Zr2ZnGa3Al2 in I4mm by r2SCAN meta-GGA -> ΔE_f -0.52 eV atom⁻¹
KInF3 (potassium indium fluoride) in P-1, triclinic by r2SCAN meta-GGA -> ΔE_f -2.70 eV atom⁻¹
Sr4Ti5P2O9 in P4/mbm, tetragonal by r2SCAN meta-GGA -> ΔE_f -2.90 eV atom⁻¹
ThGeSe in I4/mmm by rev-vdW-DF2 -> ΔE_f -1.33 eV atom⁻¹
BaCdTi2O6 (barium cadmium titanium oxide) in R3, rhombohedral by r2SCAN meta-GGA -> ΔE_f -2.91 eV atom⁻¹
KCu3Se3 in Pm-3n by r2SCAN meta-GGA -> ΔE_f -0.50 eV atom⁻¹
Ca2Mn2AuP3 (calcium manganese gold phosphide) in P3m1, trigonal by r2SCAN+rVV10 -> ΔE_f -0.97 eV atom⁻¹
LiSr2CuH6 (lithium strontium copper hydride) in Fm-3m, cubic by r2SCAN+rVV10 -> ΔE_f -0.50 eV atom⁻¹
CsNaAu2Te2 (cesium sodium gold telluride) in Ibam, orthorhombic by vdW-DF3-opt2 -> ΔE_f -0.56 eV atom⁻¹
Ba2P7Br in P2_1/m, monoclinic by r2SCAN+rVV10 -> ΔE_f -0.94 eV atom⁻¹
Ni-Ti-Al compound Ni2TiAl in Fm-3m, cubic by DFT (PBE) -> ΔE_f -0.62 eV atom⁻¹
ikunolite (Bi4S3) by r2SCAN+rVV10 -> ΔE_f -0.28 eV atom⁻¹
SrPtSiN in P4/nmm, tetragonal by r2SCAN meta-GGA -> ΔE_f -1.16 eV atom⁻¹
lithium thioantimonate in Pmn2_1, orthorhombic by r2SCAN+rVV10 -> ΔE_f -0.99 eV atom⁻¹
copper(II) sulfide in F-43m, cubic by r2SCAN meta-GGA -> ΔE_f -0.28 eV atom⁻¹ [measured: CuS (hexagonal, P63/mmc): formation enthalpy -53 kJ/mol]
Sr-Cd-Zn compound Sr2Cd2Zn in Immm, orthorhombic by r2SCAN meta-GGA -> ΔE_f -0.27 eV atom⁻¹
TmPtOS2Cl in P-3m1, trigonal by r2SCAN+rVV10 -> ΔE_f -1.99 eV atom⁻¹
Li-Ti-Al compound LiTi2Al5 in P4/mmm, tetragonal by r2SCAN meta-GGA -> ΔE_f -0.37 eV atom⁻¹
Fr4CdP2 (francium cadmium phosphide) in P6_3/mmc, hexagonal by r2SCAN+rVV10 -> ΔE_f -0.35 eV atom⁻¹
BaPb2Cl6 (barium lead chloride) in P31m, trigonal by vdW-DF-cx -> ΔE_f -1.79 eV atom⁻¹
Tc3N (technetium nitride) in P-6m2, hexagonal by r2SCAN meta-GGA -> ΔE_f -0.20 eV atom⁻¹
Ag3AuO2 (silver gold oxide) in R-3m, rhombohedral by r2SCAN meta-GGA -> ΔE_f -0.13 eV atom⁻¹
lithium antimonate in Pnma, orthorhombic by r2SCAN meta-GGA -> ΔE_f -1.81 eV atom⁻¹
Ge2Te3Br4 in P-3m1, trigonal by r2SCAN+D4 -> ΔE_f -0.32 eV atom⁻¹
LiCu3Te2 in I-42d by r2SCAN meta-GGA -> ΔE_f -0.22 eV atom⁻¹
ZnSb2 (zinc antimonide) in I4_1/amd, tetragonal by r2SCAN+rVV10 -> ΔE_f -0.04 eV atom⁻¹
Hg6(B3O6)(BO3) in R3, rhombohedral by r2SCAN meta-GGA -> ΔE_f -1.47 eV atom⁻¹
LiSbSi2O6 in C2/c, monoclinic by r2SCAN meta-GGA -> ΔE_f -2.51 eV atom⁻¹
LiSr2AuSb2 (lithium strontium gold antimonide) in P-6m2, hexagonal by DFT-LDA -> ΔE_f -0.97 eV atom⁻¹
Mo6SiP8 in P31m by r2SCAN meta-GGA -> ΔE_f -0.57 eV atom⁻¹
YGaI in R-3m by r2SCAN+rVV10 -> ΔE_f -1.22 eV atom⁻¹
BaInPbH (barium indium lead hydride) in R3m, rhombohedral by r2SCAN+rVV10 -> ΔE_f -0.49 eV atom⁻¹